DFT results

At the DFT (r2SCAN) level, an O vacancy with added H near the interface of monoclinic HfO$_{2}$(001) on amorphous SiO$_{2}$ (d$_{int}$ = 0.6 Å (in a-SiO$_{2}$, from interface #1)) (remark: one site in one model; a metastable level in HSE06; its rebonding leaves an atom further out short of a bond; the same calculation in HSE06 missed its lab check) shows a transition level above valence band of monoclinic HfO2 (0/-1) of 3.75 eV.